Computed values

- F-terminated amorphous Al2O3 (7.2 F nm⁻²), C atom (bonded to 3 H and Si; one of 3 alike) of intact adsorbed SiMe3(NMe2), at a coverage of 0.90/nm²: r2SCAN on r2SCAN+rVV10 geometries (remark: one small patch, and a learned potential made the glass; the surface is metastable, as it has a lower form; a bond of the surface opens) Bader charge of C (ground state) -0.71 e, Bader charge of C (with the core hole, counting its charge) -1.40 e, adsorbate's gain of Bader electrons with the core hole (which overstates the charge transfer) 0.06, range of the initial-state C 1s shifts over the like atoms (highest less lowest) 0.42 eV
- polar Pca2₁ phase of ZrO2 with 3.12 cat.% Mg and compensating vacancies on 1.56% of O sites, polar-phase (001) in-plane lattice, ε∥ = -2%, this phase in its lowest-energy epitaxial orientation, single quasirandom Zr31MgO63 supercell: LDA (remark: not checked against measurements) shortest edge of the pseudocubic cell 4.914 Å, middle edge of the pseudocubic cell 5.099 Å, longest edge of the pseudocubic cell 5.228 Å
- the gas-phase reaction TiEt(NMe2)3 → Ti(NMe2)3 + Et: ωB97M(2)//PBE0-D3(BJ) bond dissociation enthalpy at 298 K 259.8 kJ/mol
- SiHOC(CF3)(CHC(CF3)(O)) adsorbed on Rh(111): rev-vdW-DF2 shortest bond from adsorbate O to surface Rh 2.21 Å, shortest bond from adsorbate C to surface Rh 2.12 Å, shortest bond from adsorbate Si to surface Rh 2.28 Å, longest O-C bond length within the adsorbate 1.40 Å, longest C-C bond length within the adsorbate 1.54 Å, O-Si bond length within the adsorbate 1.68 Å
- InGaZnO4 in a low-density amorphous state at 5.24 g/cm³, O atom (bonded to 3 In and 1 Zn at 2.10 to 2.19 Å), non-defective cell, melt-quench realization 2: r2SCAN with semicore states (remark: such values missed their lab check; a learned potential made the glass) quadrupole coupling C_Q of ¹⁷O 2.23 MHz
- adsorbate layer of OH on Mo5Si3(110) with Si termination, surface cell area 1.01 nm²: rev-vdW-DF2 work function (8.0 per nm²) 4.63 eV, mean Bader charge per adsorbate (8.0 per nm²) -0.73 e, work function (9.9 per nm²) 4.59 eV, mean Bader charge per adsorbate (9.9 per nm²) -0.72 e, work function (11.9 per nm²) 4.76 eV, mean Bader charge per adsorbate (11.9 per nm²) -0.73 e
- gas-phase reaction GaCl2(NEt2) → GaHCl2 + EtN=CHMe: r2SCAN-D4//PBE0-D3(BJ) (remark: not checked against measurements) activation enthalpy at 298 K (one step) 144.6 kJ/mol
- diamond(111) with one C–H bond at each surface C atom, band of the bend of CH bonded to three C (mixed with the motion of the slab's own bonds; 8 modes per cell) at the reacting site after the step C-H* + MoO2Cl2 → C-MoO2Cl* + HCl, cell area 0.9 nm²: rev-vdW-DF2 (remark: not checked against measurements; the product may have lower forms) infrared intensity (per cell, field normal to the surface) 2.0 km/mol
- one H2O molecule on free-standing monolayer 1H-WS2 with two S vacancies, one in each face and as close as they can be, in its physisorption well: r2SCAN+rVV10 (remark: the molecule can also react with the sheet) largest displacement of an atom of the sheet 0.01 Å, net spin moment 0.00 μB
- gas-phase dissociation InMe(OSiH3)⁺ → InMe + SiH3O⁺ (rearranged): ωB97M-V//ωB97X-D3(BJ) (remark: not checked against measurements) dissociation energy at 0 K 2.12 eV
- monoclinic hafnium oxide, O self-interstitial, charge +1, spin 1/2, about C1 symmetry, nucleus: Hf with 7 O at 2.05 to 2.26 Å, 3.22 Å from the atom with the most spin: PBEsol on HSE06 geometries (remark: the isotropic part lacks core polarization) isotropic ¹⁷⁷Hf hyperfine coupling a -5.48 MHz, axial ¹⁷⁷Hf hyperfine coupling b (A∥ = a + 2b) 0.53 MHz
- β-phase ZrF4(100) with a single added ZrF4 unit, reaction Zr* + 4 F* + 2 Ga(NMe2)3(g) → ZrF2(NMe2)2(g) + 2 GaF(NMe2)2(g) at the added Zr atom (originally bonded to 6 F), 1.54 nm² surface cell: rev-vdW-DF2//r2SCAN+rVV10 (remark: r2SCAN+rVV10 missed its lab check on which materials etch) overall reaction energy per atom removed 2.17 eV
- interstitial H near the interface of amorphous HfO2 on amorphous SiO2, 0.5 Å into the amorphous SiO2 from interface 2, bonded to 1 O at charge +1, bonded to 1 Si at charge -1, Fermi level at the VBM of amorphous HfO2, against H2 molecules: r²SCAN (remark: one site in one model; not checked against measurements) formation energy (charge +1) -2.64 eV, formation energy (charge -1) 3.85 eV
- silicon-I, Ni at a substitutional site, total magnetization (μB): 1 for q = +1, 0 for q = 0: DD-r2SCAN (remark: the spin is unsure; a lower electronic state was found; such values missed their lab check) relaxation energy (charge +1, from the geometry of charge 0) 0.12 eV, Huang Rhys factor (charge +1, from the geometry of charge 0) 10, effective phonon energy (charge +1, along the +1/0 configuration coordinate) 12 meV, relaxation energy (charge 0, from the geometry of charge +1) 0.13 eV, Huang Rhys factor (charge 0, from the geometry of charge +1) 8.1, effective phonon energy (charge 0, along the +1/0 configuration coordinate) 16 meV
- 4-layer stack of BN in Ab Ba Ac Ca stacking, stacking order: bottom → top, anions: uppercase: rev-vdW-DF2 (remark: not checked against measurements) theoretical band gap 4.17 eV
- the aqueous reaction SiH2F(SiH3) + H2O → HF + SiH2(OH)(SiH3), undissociated molecules at 1 mol/L in pure water, no explicit solvent: ωB97M-V/SMD//B3LYP-D4 (remark: checked against only a few measurements; the continuum hydrates HF too weakly) Gibbs energy of reaction at 25 °C 32.1 kJ/mol, electronic energy of reaction 41.1 kJ/mol
- gaseous MgCp2(NH3): PBE0-D3(BJ) shortest Mg-C distance (centre to ligand) 2.348 Å, longest Mg-C distance (centre to ligand) 2.584 Å, Mg-N distance (centre to ligand) 2.183 Å, intrinsic atomic orbital charge on the central Mg 1.74 e, Bader charge on the central Mg 1.73 e
- amorphous SiO2 with 4.1 OH/nm², reaction [C2H3O2]* + MoO2Cl2 → Cl* + [C2H3O2]MoO2Cl at a full inhibitor layer of acetic acid (bound by AcOH + OH* → C2H3O2* + H2O; 3.4 per nm²), less one molecule per cell,, 10 Pa gas pressure, 1.45 nm² cell: transition-state theory on r2SCAN+rVV10 (remark: not checked against measurements; one patch of a glass that a learned potential made; the slab has a lower form; with estimated vibrations) log10 of the net rate per site in s⁻¹, ignoring competing reactions (250 °C) -7.3, log10 of the net rate per site in s⁻¹, ignoring competing reactions (400 °C) -5.8, log10 of the net rate per site in s⁻¹, ignoring competing reactions (550 °C) -4.8
- NiSi (Pnma), W on Si's site: r²SCAN (remark: not checked against measurements) formation energy relative to that of W's most stable site (extreme Ni-rich limit, where a native defect costs no energy) 0.00 eV, formation energy relative to that of W's most stable site (extreme Si-rich limit, where a native defect costs no energy) 4.19 eV, formation energy relative to that of W's most stable site (chemical potentials midway between their two extremes) 2.09 eV
- gas-phase reaction WCp2H2 + H2 → WCpH3 + CpH: r2SCAN-D4//PBE0-D3(BJ) (remark: not checked against measurements; a ground state's spin is unsure) reaction enthalpy at 298 K 325.1 kJ/mol
- RuCl2(CO)3 + B → RuCl(CO)3 + BCl reaction with all species adsorbed on Ru(0001): RPBE//rev-vdW-DF2 activation barrier from the separately adsorbed reactants 0.81 eV
- a single W adatom on bare β-Mo2N(001): transition-state theory on r2SCAN+rVV10 with rev-vdW-DF2's prefactor (remark: this method missed its lab check on barriers; the adatom is metastable, as it's lower once it enters or rearranges the surface; the slab's magnetism may be an artefact) rate per path of hopping in the easiest direction (25 °C) 2.9e-07 s⁻¹, rate per path of hopping in the easiest direction (100 °C) 0.0018 s⁻¹, rate per path of hopping in the easiest direction (250 °C) 37 s⁻¹, rate per path of hopping in the easiest direction (400 °C) 9000 s⁻¹
- clean TiN(100), reaction [C2H6N]* + Mo(C6H6)2 → [C2H6N]Mo(C6H6)* + C6H6 at a full inhibitor layer of bis(dimethylamino)dimethylsilane (bound by SiMe2(NMe2)2 → SiC4H12N* + C2H6N*; 1.1 per nm²), less one molecule per cell,, 1.78 nm² supercell: optB88-vdW//r2SCAN+rVV10 (remark: not checked against measurements; a structure isn't fully relaxed; from a constrained structure, not a true saddle; its electronic state is in doubt) transition-state energy (relative to the separated reactants) 1.35 eV
- anatase TiO2 (I41/amd), Mn on Ti's site, in its lowest form at each charge: DD-r2SCAN (remark: the supercell may bias an open shell's anisotropy; not checked against measurements) lowest principal value of the elastic dipole (positive if it expands the crystal) (charge -2, Fermi level at the valence band top) 6.4 eV, middle principal value of the elastic dipole (positive if it expands the crystal) (charge -2, Fermi level at the valence band top) 13.3 eV, highest principal value of the elastic dipole (positive if it expands the crystal) (charge -2, Fermi level at the valence band top) 13.3 eV